Q: What does DFT (PBE) give for the HgCd4S5(100) surface (space group I-4m2) (4.2 Å thick film)?
A: The nearest-neighbor distance averaged over all atoms is 2.485 Å, the slab thickness between the outermost nuclei is 2.586 Å and the shortest interatomic distance is 2.480 Å.

Task: estimate the DFT (PBEsol) result for the (001) surface of Co2Cu3 (space group Immm) (6.1 Å film).
Answer: nearest-neighbor distance averaged over all atoms 2.419 Å, slab thickness between the outermost nuclei 4.804 Å and shortest interatomic distance 2.402 Å

Q: What does DFT (PBE) give for the VTiGeSi3(100) surface (space group C2) (8.3 Å thick film)?
A: The nearest-neighbor distance averaged over all atoms is 2.508 Å, the slab thickness between the outermost nuclei is 6.577 Å and the shortest interatomic distance is 2.460 Å.

Q: What does DFT (PBEsol) give for the monoclinic TaBiBa2O6(010) surface (12.1 Å thick film)?
A: The nearest-neighbor distance averaged over all atoms is 2.128 Å, the slab thickness between the outermost nuclei is 11.25 Å and the shortest interatomic distance is 1.840 Å.

Q: What does DFT (PBEsol) give for the InBAs2(11-20) surface (space group R3m) (7.6 Å thick film)?
A: The nearest-neighbor distance averaged over all atoms is 2.192 Å, the slab thickness between the outermost nuclei is 6.867 Å and the shortest interatomic distance is 2.032 Å.

Task: estimate the DFT (PBEsol) result for the V2CSi(11-20) surface (space group R-3m) (5.7 Å thick film).
Answer: nearest-neighbor distance averaged over all atoms 2.085 Å, slab thickness between the outermost nuclei 4.438 Å and shortest interatomic distance 1.949 Å

Q: What does PBE+D3(BJ) give for a nanosheet of MoW2S3Se3 (space group Cm) (1L)?
A: The nearest-neighbor distance averaged over all atoms is 2.446 Å, the separation of the outermost nuclei along the surface normal is 3.491 Å, the a-axis lattice constant is 3.219 Å and the length of lattice vector b is 16.69 Å.

Q: What does DFT (PBEsol) give for the RuGe2(111) surface (space group Fm-3m) (6.8 Å thick film)?
A: The nearest-neighbor distance averaged over all atoms is 2.478 Å, the slab thickness between the outermost nuclei is 4.770 Å and the shortest interatomic distance is 2.469 Å.

Q: What does DFT (PBE) give for the (001) surface of rock-salt ScSb (space group Fm-3m) (14.7 Å film)?
A: The nearest-neighbor distance averaged over all atoms is 2.899 Å, the slab thickness between the outermost nuclei is 12.03 Å and the shortest interatomic distance is 2.838 Å.

Q: What does DFT (PBE) give for the Al3Ga2As4Sb(11-20) surface (space group R3m) (4.1 Å thick film)?
A: The nearest-neighbor distance averaged over all atoms is 2.447 Å, the slab thickness between the outermost nuclei is 3.037 Å and the shortest interatomic distance is 2.413 Å.

Q: What does r2SCAN+D3(BJ) give for a nanosheet of GaInS2 (space group P63mc) (3 monolayers)?
A: The nearest-neighbor distance averaged over all atoms is 2.429 Å, the separation of the outermost nuclei along the surface normal is 20.93 Å and the average interlayer spacing is 8.019 Å.

Q: What does DFT (PBE) give for the IrTaSi2(100) surface (space group Pmn21) (8.3 Å thick film)?
A: The nearest-neighbor distance averaged over all atoms is 2.460 Å, the slab thickness between the outermost nuclei is 6.570 Å and the shortest interatomic distance is 2.321 Å.

Task: estimate the DFT (PBE) result for the hexagonal MoP(11-20) surface (6.5 Å thick film).
Answer: nearest-neighbor distance averaged over all atoms 2.414 Å, slab thickness between the outermost nuclei 5.121 Å and shortest interatomic distance 2.379 Å

Task: estimate the DFT-LDA result for a sheet of Fe4Se3S.
Answer: nearest-neighbor distance averaged over all atoms 2.174 Å, separation of the outermost nuclei along the surface normal 2.750 Å, a-axis lattice constant 5.058 Å, average distance between S and its 4 nearest neighbours 2.120 Å and average distance between Se and its 4 nearest neighbours 2.263 Å

Task: estimate the DFT (PBEsol) result for a (10-10) surface slab of AlAs (~14 Å thick, outermost As replaced by P).
Answer: nearest-neighbor distance averaged over all atoms 2.396 Å, separation of the outermost nuclei along the surface normal 11.71 Å and separation between a replacement atom and the closest atom in the rest of the thin film 2.262 Å

Q: What does PBE+D3(BJ) give for a nanosheet of TiZrSe4 (space group P2/m) (2 monolayers)?
A: The nearest-neighbor distance averaged over all atoms is 2.587 Å, the separation of the outermost nuclei along the surface normal is 9.212 Å and the average interlayer spacing is 5.990 Å.

Task: estimate the DFT (PBEsol) result for the Ag2Li2Cl3Br(11-20) surface (space group R3m) (9.5 Å thick film).
Answer: nearest-neighbor distance averaged over all atoms 2.414 Å, slab thickness between the outermost nuclei 9.290 Å and shortest interatomic distance 2.282 Å

Q: What does DFT (PBEsol) give for the NiPt2Fe(110) surface (space group Pmmm) (6.5 Å thick film)?
A: The nearest-neighbor distance averaged over all atoms is 2.579 Å, the slab thickness between the outermost nuclei is 4.257 Å and the shortest interatomic distance is 2.561 Å.

Q: What does DFT (PBE) give for the (11-20) surface of BaCaGa4P4 (space group P-3m1) (3.9 Å film)?
A: The nearest-neighbor distance averaged over all atoms is 2.431 Å, the slab thickness between the outermost nuclei is 2.909 Å and the shortest interatomic distance is 2.296 Å.

Task: estimate the DFT (PBEsol) result for the B2 AgSc(110) surface (space group Pm-3m) (12.0 Å thick film).
Answer: nearest-neighbor distance averaged over all atoms 2.858 Å, slab thickness between the outermost nuclei 9.567 Å and shortest interatomic distance 2.798 Å

Q: What does DFT (PBE) give for the (11-20) surface of PtNi2Si6 (space group P-3m1) (7.9 Å film)?
A: The nearest-neighbor distance averaged over all atoms is 2.364 Å, the slab thickness between the outermost nuclei is 6.203 Å and the shortest interatomic distance is 2.285 Å.

Q: What does rev-vdW-DF2 give for a sheet of 3R-MoSe2 (space group R3m) (2 layers)?
A: The nearest-neighbor distance averaged over all atoms is 2.538 Å, the separation of the outermost nuclei along the surface normal is 9.855 Å and the average interlayer spacing is 6.503 Å.

Task: estimate the DFT (PBE) result for the EuGe2-type CaSi2(11-20) surface (7.8 Å thick film).
Answer: nearest-neighbor distance averaged over all atoms 2.652 Å, slab thickness between the outermost nuclei 6.360 Å and shortest interatomic distance 2.327 Å

Q: What does DFT (PBEsol) give for the monoclinic WP2(100) surface (14.8 Å thick film)?
A: The nearest-neighbor distance averaged over all atoms is 2.397 Å, the slab thickness between the outermost nuclei is 13.09 Å and the shortest interatomic distance is 2.201 Å.